C4H12N2S2Zn [C2/c] was studied in r2SCAN+rVV10 (remark: without LO-TO splitting), where its maximum zone-center phonon frequency (no LO-TO splitting) equals 3385 cm^-1.

Within r2SCAN + spin-orbit coupling, electrons in Bi3NbO7 [P-1] is found to have a largest ratio of power factor to scattering time at 300 K of 14 ×10¹⁰ W/(m K² s), a largest ratio of power factor to scattering time at 600 K of 16 ×10¹⁰ W/(m K² s) and a largest ratio of power factor to scattering time at 900 K of 16 ×10¹⁰ W/(m K² s).